1. CaMn2O4 marokite: r2SCAN+U energy above the convex hull 0.0 meV/atom, calculated density 4.64 g cm⁻³ [experiment: density 4.64 g/cm³ (marokite, single crystal)]
2. Ce2(CN2)N2 (No. 164): DFT (r2SCAN) (remark: without LO-TO splitting) highest-frequency Γ mode without LO–TO splitting 2054 cm^-1
3. Sr2ZnO3 (No. 15): DFT (r2SCAN) dimensionless Fröhlich hole–LO-phonon coupling strength 5.5, electron polaron coupling constant α 2.0
4. Rb3NaW2O8 (No. 164): DFT (r2SCAN) centre of the most intense infrared absorption band 834 cm^-1, integrated IR intensity (strongest peak) 2192 km/mol, ΣI_IR 4660 km/mol, highest longitudinal-optic (LO) polar mode frequency 953 cm^-1
5. Mn2HfSe6 (No. 12), T/K = 300: r2SCAN+rVV10 lattice thermal conductivity κL of an individual 100 nm crystallite along the a axis 1.2 W/m-K, lattice thermal conductivity κL of an individual 100 nm crystallite along the b axis 8.1 W/m-K, lattice thermal conductivity κL of an individual 100 nm crystallite along the c axis 2.0 W/m-K
6. LaAlO3 (Cmcm), at 300 K: DFT (r2SCAN) third- to second-order force ratio F3/F2 in percent at classical thermal displacements 14, percentage of the inverse lifetime of heat-carrying phonons due to four-phonon collisions 5, percentage contribution of tunneling to thermal conductivity 11
7. beta-HfMo2O8 (C2/c): DFT (r2SCAN) frequency of the most intense Raman mode 1002 cm^-1, area percentage of the strongest Raman peak 21, scattering efficiency of the strongest Raman line 450 ×10⁻⁹ per cm per sr, total Raman scattering efficiency 2200 ×10⁻⁹ per cm per sr, directionally averaged high-frequency permittivity 4.47
8. La3Bi5O12 (I-43m), at 600 K: DFT (r2SCAN) frequency ω at which the normalized cumulative κL of 100 nm grains reaches 50% 29 cm^-1, frequency ω at which the normalized cumulative κL of 100 nm grains reaches 90% 127 cm^-1
9. La2AuP2O (C2/m): HSE06+SOC thermoelectric power of the undoped crystal at 300 K -99 μV/K, thermoelectric power of the undoped crystal at 600 K -46 μV/K, thermoelectric power of the undoped crystal at 900 K -25 μV/K
10. GeVF5 (C2/c): r2SCAN+U and HSE06 ε_inf 2.67, optical index n 1.63, optical anisotropy Δn 0.114, reflectance R (hν < Eg) 0.058, αe 8.42 Å³ per formula unit, highest longitudinal-optic (LO) polar mode frequency 669 cm^-1
11. LiNbF6 (No. 148): DFT (r2SCAN) Frohlich coupling strength for holes 16.7, average longitudinal optical (LO) phonon energy 64 meV
12. PbF2 (Fm-3m): DFT (r2SCAN) avg. on-site spring constant k of Pb 91 N/m, avg. on-site spring constant k of F 45 N/m
13. LaPd6Si4 (P-6m2): DFT (r2SCAN) Tc with μ* = 0.10 0.41 K, Tc with μ* = 0.16 0.00 K
14. Ba2ZnO3 (C2/c), Zn 2p core level, reference: zinc, in space group 194: DFT (r2SCAN) binding energy below the valence band edge 1019.77 eV, BE shift -2.03 eV, initial-state contribution to the binding energy shift -3.78 eV, final-state relaxation component of ΔBE 1.75 eV
15. double perovskite Ba2DyNbO6: DFT (r2SCAN) (remark: has imaginary modes) most negative vibrational frequency of the lattice -80 cm^-1, highest phonon frequency ω_max 813 cm^-1
16. α-Ta2C (P-3m1): HSE06+SOC Seebeck coefficient S (undoped, DOS scattering, 300 K) -35 μV/K, Seebeck coefficient S (undoped, DOS scattering, 600 K) -52 μV/K, Seebeck coefficient S (undoped, DOS scattering, 900 K) -57 μV/K
17. BiB2O4(OH) (No. 144), T/K = 300: DFT (r2SCAN) κL 1.3 W/m-K, isotopically pure κph 1.3 W/m-K, polycrystalline lattice thermal conductivity (100 nm grain size) 1.2 W/m-K, lattice contribution to the thermal diffusivity 0.54 mm²/s, isochoric volumetric heat capacity 2.38 MJ/(m³ K), anharmonic phonon line width in % of frequency (heat-capacity-weighted average) 4.0
18. Al2(Se2O5)(SeO3)2 (No. 7), T/K = 300: DFT (r2SCAN) lattice thermal conductivity κL of an individual 100 nm crystallite along the a axis 2.4 W/m-K, lattice thermal conductivity κL of an individual 100 nm crystallite along the b axis 2.0 W/m-K, lattice thermal conductivity κL of an individual 100 nm crystallite along the c axis 2.4 W/m-K
19. K6MgBr8 (No. 225): r2SCAN+rVV10 highest phonon frequency ω_max 232 cm^-1, highest Γ-point LO phonon wavenumber 232 cm^-1, arithmetic mean of the phonon frequencies 105 cm^-1, first-moment Debye temperature 201 K, largest phonon DOS gap 40 cm^-1, zero-point vibrational energy 19.5 meV/atom
20. BiPdSbO6 (No. 149): HSE06+SOC Seebeck coefficient S (undoped, DOS scattering, 900 K) -642 μV/K
21. C10H16O4S2 (No. 2): r2SCAN+rVV10 highest phonon frequency ω_max 3133 cm^-1, highest Γ-point LO phonon wavenumber 3133 cm^-1, arithmetic mean of the phonon frequencies 1185 cm^-1, first-moment Debye temperature 2273 K, largest phonon DOS gap 1266 cm^-1, zero-point vibrational energy 220.3 meV/atom
22. BaZnS2 (No. 62): hybrid DFT (HSE06) ε_inf 4.66, optical index n 2.16, optical anisotropy Δn 0.070, reflectance R (hν < Eg) 0.135, αe 13.5 Å³ per formula unit
23. ScZr3Sn2C2 (No. 156): PBEsol+SOC electrical resistivity at 300 K 21 μΩ-cm
24. MgS (R3m), electrons: HSE06+SOC Seebeck coefficient α for a doping density of 1e+20/cm³ at 600 K -76 μV/K
25. SrBr2·H2O (No. 62): DFT (r2SCAN) energy above the convex hull 0.0 meV/atom, atomization energy per atom 3.76 eV per atom, calculated density 3.87 g cm⁻³
26. Ba2MnAs2 (No. 72), T/K = 600: r2SCAN+rVV10 lattice thermal conductivity (κl) along [100] 0.87 W/m-K, b-axis lattice thermal conductivity 0.72 W/m-K, lattice part of the thermal conductivity along c 1.3 W/m-K
27. Ce2O2Te (No. 139): r2SCAN+U and HSE06 highest longitudinal-optic (LO) polar mode frequency 530 cm^-1
28. I-Cu2WS4 (I-42m), at 600 K: r2SCAN+rVV10 median free path of the heat carriers 23 nm, median group speed of heat-conducting phonon modes 2.2 km s⁻¹, median relaxation time of heat-carrying phonons 9.4 ps
29. MgSc2SnO6 (No. 146), free holes: r2SCAN+SOC Seebeck coefficient α for a doping density of 1e+18/cm³ at 900 K 904 μV/K, Seebeck coefficient α for a doping density of 1e+19/cm³ at 900 K 705 μV/K, Seebeck coefficient α for a doping density of 1e+20/cm³ at 900 K 507 μV/K, Seebeck coefficient α for a doping density of 1e+21/cm³ at 900 K 308 μV/K
30. Ca2CoTiO6 (P21/c): r2SCAN+U square root of the a-axis mean-square displacement of Ti at 298 K 0.062 Å, rms vibrational amplitude of Ti in the b direction at 298 K 0.062 Å, square root of the c-axis mean-square displacement (MSD) of Ti at 298 K 0.062 Å, square root of the a-axis mean-square displacement of O at 298 K 0.076 Å, rms vibrational amplitude of O in the b direction at 298 K 0.078 Å, square root of the c-axis mean-square displacement (MSD) of O at 298 K 0.076 Å
31. ReNCl4 (I4): r2SCAN+SOC (remark: The undoped crystal's own electrons and holes change the coefficient by 10 μV/K or more up to 10¹⁹ per cm³ at 900 K, and the second set's often at heavier doping and lower temperature too. Those values hang on the gap, and on giving electrons and holes the same relaxation time. r2SCAN usually makes a gap too narrow. HSE06 gives these bands a gap of 1.87 eV) intrinsic σ/τ at 600 K 0.00019 ×10¹⁸ per Ω m s, intrinsic σ/τ at 900 K 0.012 ×10¹⁸ per Ω m s
32. Zr3AlC (Cmcm): DFT (r2SCAN) ⟨v_F²⟩^(1/2) 0.39 ×10⁶ m/s, ħω_ln 21 meV, Allen–Dynes root-mean-square phonon frequency ω2 28 meV, λ⟨(ħω)²⟩ 330 meV², λ-weighted median phonon energy 20 meV, highest phonon energy ħω_max 68 meV